Q: What does r²SCAN on HSE06 geometries give for a hydrogen interstitial defect next to a phosphorus atom occupying a silicon lattice site in 3C-carborundum (space group F-43m) (3C polytype, charge +1, spin 1/2, about C3v symmetry, nucleus: C with 4 Si at 1.87 to 1.90 Å, 3.56 Å from the atom with the most spin, mean of 3 alike) (remark: this charge is never the stable one)?
A: The Voronoi spin population of the atom is 0.001 electrons.